Computed values

pristine (110) surface of rutile SnO₂, ordered monolayer of the thiol C12H10S (R-SH → RS* + H*, R = biphenyl-4-yl, H* on a surface anion), packing density 4.66 molecules/nm², 2 per supercell / r2SCAN+rVV10 on rev-vdW-DF2 geometries (remark: this kind of calculation missed its lab check; sensitive to the slab's thickness; such changes were mostly too negative; may be far off, as the layer closes the slab's gap) / coating-induced vacuum level shift without band bending -2.09 eV
bare rutile TiO2(110), ordered monolayer of the phosphonic acid C12H24F3O3P (R-PO(OH)2 → RPO3H* + H*, R = 12,12,12-trifluorododecyl, H* on a surface anion), 3.49 molecules per nm², 2 per cell / r2SCAN+rVV10 on rev-vdW-DF2 geometries (remark: this kind of calculation missed its lab check; sensitive to the slab's thickness; such changes were mostly too negative; protons moved, so the layer isn't quite the equation's product) / coating-induced vacuum level shift without band bending -0.53 eV